DFT results

Calculations on a neutral S atom on Si's site in hydrogen-covered Si(001) (2×1 reconstruction, lateral strain −3.0%) (2.22 nm² surface cell) with HSE06-D3(BJ)//r2SCAN+rVV10 (remark: r2SCAN+rVV10 missed its lab check; a carrier lies partly on the slab's underside; a state is metallic, and so sensitive to the k-mesh; its electronic state is in doubt) yield a segregation energy from the ninth atomic layer to the top atomic layer, with that site's H gone to the gas as ½ H2 (negative if favourable) of -1.36 eV.